Calculated properties

Formula	Case	Theory	Remark	Ns↑ − Ns↓ in the atom's PAW sphere [electrons]	p contribution to the atom's net spin in its projector augmented-wave (PAW) sphere [electrons]	d spin density integrated over the atom's PAW sphere [electrons]
amorphous InGaZnO4 cooled from the melt at 270 K/ps	Ga atom (neighbours O at 1.81, 1.85 and 1.92 Å; nearest metal Ga at 3.10 Å; 1.89 Å from the defect) with the most spin in its sphere at an O vacancy (charge +1; the missing O was bonded to 1 In, 1 Ga and 2 Zn; nearest metals Ga at 1.9 Å, In at 2.2 Å, Zn at 2.4 Å, Zn at 2.6 Å and Ga at 3.4 Å)	LAK on r2SCAN geometries	a learned potential made the glass; this form is never the stable one in HSE06	0.109	0.102	0.004